{"compound": "gas-phase reaction CuCl + N2H4 → Cu(NH2NH) + HCl", "method": "ωB97X-D3(BJ)", "r(Cu–N) for the bond formed in the first product [Å]": 1.84, "Mayer bond order of the new Cu-N bond in the first product": 1.08, "charge on Cu in the first product from Hirshfeld population analysis [e]": 0.32, "newly formed H–Cl bond distance in product 2 [Å]": 1.28, "Mayer bond index for the H-Cl bond formed in the second product": 0.99}
{"compound": "gas-phase reaction CuI + N2H4 → Cu(NH2NH) + HI", "method": "ωB97X-D3(BJ)", "r(Cu–N) for the bond formed in the first product [Å]": 1.84, "Mayer bond order of the new Cu-N bond in the first product": 1.08, "charge on Cu in the first product from Hirshfeld population analysis [e]": 0.32, "newly formed H–I bond distance in product 2 [Å]": 1.61, "Mayer bond index for the H-I bond formed in the second product": 0.99}
{"compound": "gaseous [Cu(Me-amd)]2", "system": "Me-amd: N,N'-dimethylacetamidinato", "method": "PBE0-D3(BJ)", "Cu-L bond length (L bound through N) [Å]": 1.868, "IAO partial charge of the central Cu atom [e]": 0.53, "net atomic charge of the central copper atom by Bader partitioning [e]": 0.53, "M–M distance, where M is the central atom [Å]": 2.442}
{"compound": "gas-phase ligand exchange Cu(Me-amd) + Al(CH3)3 → Cu(CH3) + Al(Me-amd)(CH3)2", "system": "Me-amd: N,N'-dimethylacetamidinate", "method": "ωB97X-D3(BJ)", "r(Cu–N) of the reacting bond in the first reactant [Å]": 2.03, "BO_Mayer(Cu–N) of the reacting bond in reactant 1": 0.94, "Hirshfeld partial charge on the Cu atom of the first reactant [e]": 0.38, "separation between the Al and C atoms of the second reactant's reacting bond [Å]": 1.96, "Al–C Mayer bond order in the second reactant (reacting bond)": 1.05, "Hirshfeld charge at the Al center of the second reactant [e]": 0.59}
{"compound": "gaseous Cu(NEtMe)⁺", "system": "doublet, cation of: (ethylmethylamido)copper", "method": "ωB97X-D3(BJ)", "Cu-N internuclear distance [Å]": 1.897}
{"compound": "an intermediate of the gas-phase ligand exchange Cu(iPr-amd) + Al(CH3)2Cl → CuCl + Al(iPr-amd)(CH3)2", "system": "singlet, with both the old and the new bonds; iPr-amd: N,N'-diisopropylacetamidinate", "method": "ωB97X-D3(BJ)", "length of the Cu–N bond that is cleaved in the reaction [Å]": 1.91, "Mayer bond order of the reaction's scissile Cu–N bond": 0.61, "length of the Al–Cl bond that is cleaved in the reaction [Å]": 2.38, "Mayer bond order of the reaction's scissile Al–Cl bond": 0.51, "copper–chlorine distance for the bond that the reaction forms [Å]": 2.18, "Cu-Cl Mayer bond order (bond formed by the reaction)": 0.71}
{"compound": "the gas-phase ligand exchange Cu(iPr-amd) + Al(CH3)3 → Cu(CH3) + Al(iPr-amd)(CH3)2", "system": "iPr-amd: N,N'-diisopropylacetamidinate", "method": "ωB97X-D3(BJ)", "r(Cu–N) of the reacting bond in the first reactant [Å]": 2.02, "BO_Mayer(Cu–N) of the reacting bond in reactant 1": 0.97, "Hirshfeld partial charge on the Cu atom of the first reactant [e]": 0.36, "separation between the Al and C atoms of the second reactant's reacting bond [Å]": 1.96, "Al–C Mayer bond order in the second reactant (reacting bond)": 1.05, "Hirshfeld charge at the Al center of the second reactant [e]": 0.59}
{"compound": "intermediate of the gas-phase ligand exchange Cu(Me-amd) + Al(CH3)3 → Cu(CH3) + Al(Me-amd)(CH3)2", "system": "singlet, with both the old and the new bonds; Me-amd: N,N'-dimethylacetamidinate", "method": "ωB97X-D3(BJ)", "length of the Cu–N bond that is cleaved in the reaction [Å]": 1.89, "Mayer bond order of the reaction's scissile Cu–N bond": 0.65, "length of the Al–C bond that is cleaved in the reaction [Å]": 2.33, "Mayer bond order of the reaction's scissile Al–C bond": 0.41, "copper–carbon distance for the bond that the reaction forms [Å]": 1.95, "Cu-C Mayer bond order (bond formed by the reaction)": 0.77}
{"compound": "transition state of the gas-phase ligand exchange Cu(Me-amd) + SiH3N(CH3)2 → Cu(N(CH3)2) + SiH3N(C(CH3)(NCH3))(CH3)", "system": "singlet path, step 1 of 2; Me-amd: N,N'-dimethylacetamidinate", "method": "ωB97X-D3(BJ)", "length of the Cu–N bond that is cleaved in the reaction [Å]": 1.90, "Mayer bond order of the reaction's scissile Cu–N bond": 0.60, "length of the Si–N bond that is cleaved in the reaction [Å]": 1.94, "Mayer bond order of the reaction's scissile Si–N bond": 0.67, "copper–nitrogen distance for the bond that the reaction forms [Å]": 1.93, "Cu-N Mayer bond order (bond formed by the reaction)": 0.57}
{"compound": "transition state of the gas-phase ligand exchange Cu(iPr-amd) + BH3 → CuH + BH2N(C(CH3)(NCH(CH3)2))(CH(CH3)2)", "system": "singlet path, step 2 of 2; iPr-amd: N,N'-diisopropylacetamidinate", "method": "ωB97X-D3(BJ)", "length of the Cu–N bond that is cleaved in the reaction [Å]": 1.95, "Mayer bond order of the reaction's scissile Cu–N bond": 0.48, "length of the B–H bond that is cleaved in the reaction [Å]": 2.21, "Mayer bond order of the reaction's scissile B–H bond": 0.18, "copper–hydrogen distance for the bond that the reaction forms [Å]": 1.51, "Cu-H Mayer bond order (bond formed by the reaction)": 0.79}
{"compound": "gas-phase silylation Cu(iPr-amd) + Si2H6 → Cu(SiH3) + SiH3N(C(CH3)(NCH(CH3)2))(CH(CH3)2)", "system": "iPr-amd: N,N'-diisopropylacetamidinate", "method": "ωB97X-D3(BJ)", "r(Cu–N) of the reacting bond in the first reactant [Å]": 2.02, "BO_Mayer(Cu–N) of the reacting bond in reactant 1": 0.97, "Hirshfeld partial charge on the Cu atom of the first reactant [e]": 0.36, "bond length r(Si–Si) for the reacting bond of reactant 2 [Å]": 2.33, "MBO of the reacting Si–Si bond in reactant 2": 0.95, "q(Si) (Hirshfeld, reacting atom of reactant 2) [e]": 0.2}
{"compound": "gaseous Cu(nacnac)(CO)", "system": "nacnac: N,N'-dimethyl-2,4-pentanediiminato", "method": "PBE0-D3(BJ)", "Cu-L bond length (L bound through N) [Å]": 1.914, "Cu-L bond length (L bound through C) [Å]": 1.768, "IAO partial charge of the central Cu atom [e]": 0.84, "net atomic charge of the central copper atom by Bader partitioning [e]": 0.70}